{"formula": "amorphous indium gallium zinc oxide with an atomic ratio of In:Ga:Zn = 5:1:6", "case": "O atom (bonded to 2 In and 2 Zn; 3.51 Å from the defect) at an O vacancy (charge +2; the missing O was bonded to 1 In and 3 Zn; nearest metals Zn at 2.0 Å, In at 2.3 Å, Zn at 2.4 Å, Zn at 2.5 Å and In at 3.6 Å)", "xc": "DFT-r2SCAN", "remark": "not checked against measurements; a learned potential made the glass; without the cell's charged background, about 0.2 eV higher per unit of positive charge; with the core hole its sign may differ", "O 1s binding energy shift in the initial-state approximation, relative to the O mean in the pristine film [eV]": -0.07, "ΔE_B(O 1s, initial state) with respect to the same site in the defect-free cell [eV]": 0.19}
{"formula": "a-InGaZnO4 obtained at a quenching rate of 270 K ps⁻¹", "case": "O atom (bonded to 3 In and 1 Ga; 2.86 Å from the defect) at an O vacancy holding two H (charge 0; as two H on metals; the missing O was bonded to 2 In and 1 Ga; nearest metals Ga at 1.8 Å, In at 2.3 Å, Zn at 2.8 Å, In at 2.9 Å and Zn at 3.5 Å)", "xc": "DFT-r2SCAN", "remark": "not checked against measurements; a learned potential made the glass; includes a lasting rearrangement of the glass; with the core hole its sign may differ", "O 1s binding energy shift in the initial-state approximation, relative to the O mean in the pristine film [eV]": 0.23, "ΔE_B(O 1s, initial state) with respect to the same site in the defect-free cell [eV]": -0.14}
{"formula": "amorphous indium gallium zinc oxide with an atomic ratio of In:Ga:Zn = 4:1:1", "case": "O atom (bonded to 2 In, 1 Ga and 1 Zn; 2.80 Å from the defect) at an O vacancy holding one H (charge +1; as H on metal; the missing O was bonded to 2 In and 2 Ga; nearest metals Ga at 1.8 Å, Ga at 2.0 Å, In at 2.3 Å, In at 2.4 Å and Ga at 3.4 Å)", "xc": "DFT-r2SCAN", "remark": "not checked against measurements; a learned potential made the glass; without the cell's charged background, about 0.2 eV higher per unit of positive charge; with the core hole its sign may differ", "O 1s binding energy shift in the initial-state approximation, relative to the O mean in the pristine film [eV]": 0.30, "ΔE_B(O 1s, initial state) with respect to the same site in the defect-free cell [eV]": 0.13}
{"formula": "amorphous In-Zn oxide (In:Zn = 1:1)", "case": "O atom (bonded to 3 In and 1 Zn; 3.86 Å from the defect) at interstitial H (charge +1; as a hydroxyl; nearest metals Zn at 2.5 Å, In at 2.6 Å, In at 2.6 Å, Zn at 2.6 Å and Zn at 2.9 Å)", "xc": "DFT-r2SCAN", "remark": "not checked against measurements; a learned potential made the glass; includes a lasting rearrangement of the glass; without the cell's charged background, about 0.2 eV higher per unit of positive charge; with the core hole its sign may differ", "O 1s binding energy shift in the initial-state approximation, relative to the O mean in the pristine film [eV]": -0.13, "ΔE_B(O 1s, initial state) with respect to the same site in the defect-free cell [eV]": 0.04}
{"formula": "amorphous indium gallium zinc oxide with an atomic ratio of In:Ga:Zn = 1:3:2", "case": "O atom (bonded to 1 In, 1 Ga and 1 Zn; 3.91 Å from the defect) at interstitial H (charge -1; as a hydroxyl; nearest metals Ga at 2.5 Å, Zn at 2.5 Å, Ga at 2.6 Å, In at 3.0 Å and Zn at 3.4 Å)", "xc": "DFT-r2SCAN", "remark": "not checked against measurements; a learned potential made the glass; metals trap two of the electrons, and in HSE06 such forms are almost never as stable as charge +1; without the cell's charged background, about 0.2 eV higher per unit of positive charge; with the core hole its sign may differ", "O 1s binding energy shift in the initial-state approximation, relative to the O mean in the pristine film [eV]": 0.16, "ΔE_B(O 1s, initial state) with respect to the same site in the defect-free cell [eV]": 0.08}
{"formula": "amorphous indium gallium zinc oxide with an atomic ratio of In:Ga:Zn = 1:1:2", "case": "O atom (bonded to 1 In and 2 Ga; 2.27 Å from the defect) at interstitial H (charge +1; as a hydroxyl; nearest metals Ga at 2.4 Å, Zn at 2.6 Å, Zn at 2.8 Å, Ga at 2.8 Å and In at 3.0 Å)", "xc": "DFT-r2SCAN", "remark": "not checked against measurements; a learned potential made the glass; without the cell's charged background, about 0.2 eV higher per unit of positive charge; with the core hole its sign may differ", "O 1s binding energy shift in the initial-state approximation, relative to the O mean in the pristine film [eV]": -0.10, "ΔE_B(O 1s, initial state) with respect to the same site in the defect-free cell [eV]": 0.18}
{"formula": "amorphous indium gallium zinc oxide with an atomic ratio of In:Ga:Zn = 2:1:1", "case": "O atom (bonded to 3 In and 1 Zn; 3.82 Å from the defect) at an O vacancy (charge +2; the missing O was bonded to 1 In and 2 Ga; nearest metals In at 2.0 Å, Ga at 2.6 Å, Ga at 2.7 Å, Zn at 3.1 Å and Zn at 3.3 Å)", "xc": "DFT-r2SCAN", "remark": "not checked against measurements; a learned potential made the glass; without the cell's charged background, about 0.2 eV higher per unit of positive charge; with the core hole its sign may differ", "O 1s binding energy shift in the initial-state approximation, relative to the O mean in the pristine film [eV]": -0.34, "ΔE_B(O 1s, initial state) with respect to the same site in the defect-free cell [eV]": 0.01}
{"formula": "amorphous In-Ga-Zn oxide (In:Ga:Zn = 3:2:1)", "case": "O atom (neighbours Ga at 1.97 Å (which has 5 O), Zn at 2.01 Å (4 O), In at 2.06 Å (5 O), In at 2.27 Å (6 O); 3.12 Å from the defect) at interstitial H (charge -1; as H on metal; nearest metals Ga at 1.8 Å, In at 2.0 Å, Zn at 2.4 Å, In at 2.5 Å and Ga at 2.8 Å)", "xc": "DFT-r2SCAN", "remark": "not checked against measurements; a learned potential made the glass; usually not the lowest form at this charge; includes a lasting rearrangement of the glass; without the cell's charged background, about 0.2 eV higher per unit of positive charge; with the core hole its sign may differ", "O 1s binding energy shift in the initial-state approximation, relative to the O mean in the pristine film [eV]": 0.76, "ΔE_B(O 1s, initial state) with respect to the same site in the defect-free cell [eV]": 0.57}
{"formula": "amorphous Ga-Zn mixed oxide with a molar Ga-to-Zn ratio of 1:1", "case": "O atom (bonded to 2 Ga and 1 Zn; 3.29 Å from the defect) at interstitial H (charge -1; as H on metal; nearest metals Zn at 1.7 Å, Zn at 1.9 Å, Zn at 2.3 Å, Zn at 2.8 Å and Zn at 3.0 Å)", "xc": "DFT-r2SCAN", "remark": "not checked against measurements; a learned potential made the glass; usually not the lowest form at this charge; includes a lasting rearrangement of the glass; without the cell's charged background, about 0.2 eV higher per unit of positive charge; with the core hole its sign may differ", "O 1s binding energy shift in the initial-state approximation, relative to the O mean in the pristine film [eV]": -0.12, "ΔE_B(O 1s, initial state) with respect to the same site in the defect-free cell [eV]": -0.02}
{"formula": "amorphous In-Zn oxide (In:Zn = 1:3)", "case": "O atom (of a hydroxyl; neighbours Zn at 1.97 Å (which has 5 O), In at 2.10 Å (6 O); H at 1.011 Å; 1.01 Å from the defect) at interstitial H (charge +1; as a hydroxyl; nearest metals Zn at 2.3 Å, In at 2.5 Å, Zn at 2.7 Å, Zn at 2.7 Å and Zn at 2.8 Å)", "xc": "DFT-r2SCAN", "remark": "not checked against measurements; a learned potential made the glass; includes a lasting rearrangement of the glass; without the cell's charged background, about 0.2 eV higher per unit of positive charge; with the core hole its sign may differ", "O 1s binding energy shift in the initial-state approximation, relative to the O mean in the pristine film [eV]": 0.16, "ΔE_B(O 1s, initial state) with respect to the same site in the defect-free cell [eV]": 0.41}
{"formula": "amorphous indium gallium zinc oxide with an atomic ratio of In:Ga:Zn = 1:2:1", "case": "O atom (bonded to 1 In, 1 Ga and 1 Zn; 2.66 Å from the defect) at an O vacancy holding one H (charge +1; as H on metal; the missing O was bonded to 3 In and 1 Ga; nearest metals In at 1.9 Å, In at 2.5 Å, In at 2.6 Å, Ga at 2.7 Å and Zn at 3.0 Å)", "xc": "DFT-r2SCAN", "remark": "not checked against measurements; a learned potential made the glass; includes a lasting rearrangement of the glass; without the cell's charged background, about 0.2 eV higher per unit of positive charge; with the core hole its sign may differ", "O 1s binding energy shift in the initial-state approximation, relative to the O mean in the pristine film [eV]": 0.08, "ΔE_B(O 1s, initial state) with respect to the same site in the defect-free cell [eV]": 0.47}
{"formula": "Al2O3 on InGaZn4O7 (both amorphous)", "case": "model's only O atom bonded to two Ga, one Al and one Zn in the amorphous InGaZn4O7 in a stack", "xc": "PBEsol on HSE06 geometries", "remark": "atoms' shifts narrowly missed their lab check; one small model of the interface", "O 1s binding energy shift in the initial-state approximation, relative to the average binding energy in the interior of the amorphous InGaZn4O7 [eV]": 0.59}
{"formula": "amorphous indium gallium zinc oxide with an atomic ratio of In:Ga:Zn = 2:1:3", "case": "O atom (bonded to 2 In and 1 Zn; to 3 In and 1 Zn without the defect; 2.85 Å from the defect) at an O vacancy holding one H (charge +1; as H on metal; the missing O was bonded to 2 In and 2 Zn; nearest metals In at 1.9 Å, Zn at 1.9 Å, In at 2.4 Å, Zn at 2.4 Å and Zn at 3.7 Å)", "xc": "DFT-r2SCAN", "remark": "not checked against measurements; a learned potential made the glass; without the cell's charged background, about 0.2 eV higher per unit of positive charge; with the core hole its sign may differ", "O 1s binding energy shift in the initial-state approximation, relative to the O mean in the pristine film [eV]": -0.26, "ΔE_B(O 1s, initial state) with respect to the same site in the defect-free cell [eV]": -0.09}
{"formula": "amorphous form of In2O3", "case": "O atom (neighbours In at 2.14 Å (which has 5 O), In at 2.16 Å (5 O), In at 2.18 Å (6 O), In at 2.24 Å (5 O)), defect-free, quenched sample 1", "xc": "DFT-r2SCAN", "remark": "not checked against measurements; a learned potential made the glass", "O 1s binding energy shift in the initial-state approximation, relative to the O mean in the pristine film [eV]": 0.32}
{"formula": "amorphous Ga-Zn mixed oxide with a molar Ga-to-Zn ratio of 2:1", "case": "O atom (neighbours Ga at 1.90 Å (which has 5 O), Ga at 1.91 Å (3 O), Zn at 1.95 Å (4 O); 2.38 Å from the defect) at an O vacancy holding one H (charge -1; as H on metal; the missing O was bonded to 2 Ga and 1 Zn; nearest metals Ga at 1.4 Å, Zn at 1.5 Å, Ga at 2.1 Å, Zn at 3.1 Å and Ga at 3.3 Å)", "xc": "DFT-r2SCAN", "remark": "not checked against measurements; a learned potential made the glass; metals trap two of the electrons, and in HSE06 such forms are almost never as stable as charge +1; without the cell's charged background, about 0.2 eV higher per unit of positive charge; with the core hole its sign may differ", "O 1s binding energy shift in the initial-state approximation, relative to the O mean in the pristine film [eV]": -0.57, "ΔE_B(O 1s, initial state) with respect to the same site in the defect-free cell [eV]": -0.69}
{"formula": "amorphous In-Zn mixed oxide with a molar In-to-Zn ratio of 5:1", "case": "O atom (bonded to 4 In; 3.35 Å from the defect) at an O vacancy holding two H (charge 0; as two H on metals; the missing O was bonded to 3 In; nearest metals In at 2.0 Å, In at 2.1 Å, In at 2.3 Å, In at 2.8 Å and In at 3.3 Å)", "xc": "DFT-r2SCAN", "remark": "not checked against measurements; a learned potential made the glass; with the core hole its sign may differ", "O 1s binding energy shift in the initial-state approximation, relative to the O mean in the pristine film [eV]": 0.03, "ΔE_B(O 1s, initial state) with respect to the same site in the defect-free cell [eV]": -0.02}
{"formula": "amorphous indium gallium zinc oxide with an atomic ratio of In:Ga:Zn = 5:1:3", "case": "O atom (bonded to 2 In and 1 Ga; 2.89 Å from the defect) at an O vacancy holding one H (charge -1; as H on metal; the missing O was bonded to 1 Ga and 2 Zn; nearest metals In at 1.6 Å, In at 1.8 Å, Zn at 1.9 Å, Zn at 3.5 Å and In at 3.6 Å)", "xc": "DFT-r2SCAN", "remark": "not checked against measurements; a learned potential made the glass; it may ionize in a larger cell; metals trap two of the electrons, and in HSE06 such forms are almost never as stable as charge +1; without the cell's charged background, about 0.2 eV higher per unit of positive charge; with the core hole its sign may differ", "O 1s binding energy shift in the initial-state approximation, relative to the O mean in the pristine film [eV]": 0.10, "ΔE_B(O 1s, initial state) with respect to the same site in the defect-free cell [eV]": -0.04}
{"formula": "amorphous In-Ga-Zn oxide (In:Ga:Zn = 4:2:3)", "case": "O atom (bonded to 2 In and 2 Zn; 3.59 Å from the defect) at an O vacancy holding one H (charge +1; as H on metal; the missing O was bonded to 1 In, 1 Ga and 1 Zn; nearest metals Ga at 1.8 Å, In at 2.1 Å, Zn at 2.4 Å, In at 3.2 Å and Zn at 3.3 Å)", "xc": "DFT-r2SCAN", "remark": "not checked against measurements; a learned potential made the glass; without the cell's charged background, about 0.2 eV higher per unit of positive charge; with the core hole its sign may differ", "O 1s binding energy shift in the initial-state approximation, relative to the O mean in the pristine film [eV]": 0.24, "ΔE_B(O 1s, initial state) with respect to the same site in the defect-free cell [eV]": 0.19}
{"formula": "amorphous In-Ga-Zn oxide (In:Ga:Zn = 2:2:1)", "case": "O atom (bonded to 2 In and 1 Ga; 3.12 Å from the defect) at interstitial H (charge -1; as a hydroxyl; nearest metals Ga at 2.3 Å, Ga at 2.8 Å, In at 2.9 Å, Zn at 2.9 Å and In at 3.3 Å)", "xc": "DFT-r2SCAN", "remark": "not checked against measurements; a learned potential made the glass; metals trap two of the electrons, and in HSE06 such forms are almost never as stable as charge +1; includes a lasting rearrangement of the glass; without the cell's charged background, about 0.2 eV higher per unit of positive charge; with the core hole its sign may differ", "O 1s binding energy shift in the initial-state approximation, relative to the O mean in the pristine film [eV]": -0.46, "ΔE_B(O 1s, initial state) with respect to the same site in the defect-free cell [eV]": 0.16}
{"formula": "amorphous indium gallium zinc oxide with an atomic ratio of In:Ga:Zn = 3:1:2", "case": "O atom (bonded to 1 In, 1 Ga and 2 Zn; 3.50 Å from the defect) at interstitial H (charge +1; as a hydroxyl; nearest metals Ga at 2.7 Å, In at 2.8 Å, In at 2.8 Å, In at 2.8 Å and Zn at 2.9 Å)", "xc": "DFT-r2SCAN", "remark": "not checked against measurements; a learned potential made the glass; includes a lasting rearrangement of the glass; without the cell's charged background, about 0.2 eV higher per unit of positive charge; with the core hole its sign may differ", "O 1s binding energy shift in the initial-state approximation, relative to the O mean in the pristine film [eV]": 0.63, "ΔE_B(O 1s, initial state) with respect to the same site in the defect-free cell [eV]": -0.13}
{"formula": "amorphous indium gallium zinc oxide with an atomic ratio of In:Ga:Zn = 1:4:1", "case": "O atom (bonded to 1 In and 2 Ga; 2.15 Å from the defect) at interstitial H (charge -1; as a hydroxyl; nearest metals Ga at 2.4 Å, Ga at 2.4 Å, Ga at 2.5 Å, In at 2.7 Å and In at 2.9 Å)", "xc": "DFT-r2SCAN", "remark": "not checked against measurements; a learned potential made the glass; metals trap two of the electrons, and in HSE06 such forms are almost never as stable as charge +1; includes a lasting rearrangement of the glass; without the cell's charged background, about 0.2 eV higher per unit of positive charge; with the core hole its sign may differ", "O 1s binding energy shift in the initial-state approximation, relative to the O mean in the pristine film [eV]": 0.29, "ΔE_B(O 1s, initial state) with respect to the same site in the defect-free cell [eV]": -0.17}
{"formula": "amorphous In-Ga-Zn oxide (In:Ga:Zn = 10:1:1)", "case": "O atom (bonded to 3 In; 3.86 Å from the defect) at interstitial H (charge -1; as a hydroxyl; nearest metals In at 2.6 Å, Ga at 2.6 Å, Ga at 2.8 Å, In at 2.8 Å and In at 3.1 Å)", "xc": "DFT-r2SCAN", "remark": "not checked against measurements; a learned potential made the glass; it may ionize in a larger cell; metals trap two of the electrons, and in HSE06 such forms are almost never as stable as charge +1; includes a lasting rearrangement of the glass; without the cell's charged background, about 0.2 eV higher per unit of positive charge; with the core hole its sign may differ", "O 1s binding energy shift in the initial-state approximation, relative to the O mean in the pristine film [eV]": -0.17, "ΔE_B(O 1s, initial state) with respect to the same site in the defect-free cell [eV]": -0.05}
{"formula": "amorphous In-Ga mixed oxide with a molar In-to-Ga ratio of 1:1", "case": "O atom (bonded to 3 In and 1 Ga; 3.24 Å from the defect) at an O vacancy holding one H (charge -1; as H on metal; the missing O was bonded to 3 In; nearest metals In at 1.7 Å, In at 1.9 Å, In at 2.4 Å, Ga at 3.4 Å and In at 3.4 Å)", "xc": "DFT-r2SCAN", "remark": "not checked against measurements; a learned potential made the glass; metals trap two of the electrons, and in HSE06 such forms are almost never as stable as charge +1; without the cell's charged background, about 0.2 eV higher per unit of positive charge; with the core hole its sign may differ", "O 1s binding energy shift in the initial-state approximation, relative to the O mean in the pristine film [eV]": 0.22, "ΔE_B(O 1s, initial state) with respect to the same site in the defect-free cell [eV]": -0.17}
{"formula": "amorphous In-Ga mixed oxide with a molar In-to-Ga ratio of 3:1", "case": "O atom (bonded to 3 Ga; 3.58 Å from the defect) at interstitial H (charge -1; as a hydroxyl; nearest metals In at 2.7 Å, In at 2.7 Å, In at 2.7 Å, Ga at 2.8 Å and In at 3.2 Å)", "xc": "DFT-r2SCAN", "remark": "not checked against measurements; a learned potential made the glass; metals trap two of the electrons, and in HSE06 such forms are almost never as stable as charge +1; includes a lasting rearrangement of the glass; without the cell's charged background, about 0.2 eV higher per unit of positive charge; with the core hole its sign may differ", "O 1s binding energy shift in the initial-state approximation, relative to the O mean in the pristine film [eV]": 0.50, "ΔE_B(O 1s, initial state) with respect to the same site in the defect-free cell [eV]": 0.19}
{"formula": "amorphous In-Ga-Zn oxide (In:Ga:Zn = 3:1:1)", "case": "O atom (bonded to 2 In and 1 Ga; 3.21 Å from the defect) at an O vacancy (charge 0; the missing O was bonded to 2 In, 1 Ga and 1 Zn; nearest metals In at 1.4 Å, Ga at 1.7 Å, Zn at 2.5 Å, In at 2.5 Å and In at 3.7 Å)", "xc": "DFT-r2SCAN", "remark": "not checked against measurements; a learned potential made the glass; with the core hole its sign may differ", "O 1s binding energy shift in the initial-state approximation, relative to the O mean in the pristine film [eV]": -0.02, "ΔE_B(O 1s, initial state) with respect to the same site in the defect-free cell [eV]": -0.29}
{"formula": "HfO2/SiO2 on Si(001) (model 2)", "case": "model's only O atom bonded to two Si and one Hf in the amorphous SiO2 on the channel's lower face in a stack", "xc": "PBEsol on HSE06 geometries", "remark": "atoms' shifts narrowly missed their lab check; one small model of the interface; includes this model's interface dipole", "initial-state O 1s binding-energy shift (relative to the mean line inside the amorphous SiO2 on the channel's upper face) [eV]": 0.79}